At the r2SCAN+rVV10 level, HfTi2Ge (No. 86) (no spin) shows a cell volume per atom of 17.8 Å³/atom.

Experimentally, Fe2GeO4 (Fd-3m) has an optical gap of 2.3 eV (spinel, single crystal, approximate, optical absorption edge). At the HSE06 level, Fe2GeO4 (Fd-3m) shows a calculated energy gap of 2.15 eV.

According to r2SCAN+rVV10, Cu16Hg7IrSi8Te24S8 (No. 8) has a density of 6.40 g/cc, a formation energy ΔE_cp relative to the most competing phases of 88 meV per atom, an E_coh of 3.33 eV/atom and an electronic density of states at the Fermi level N(E_F) of 0.00 per eV per atom.

At the r2SCAN level, Ca2MgAg3 (No. 194) shows a cell volume per atom of 22.7 Å³/atom.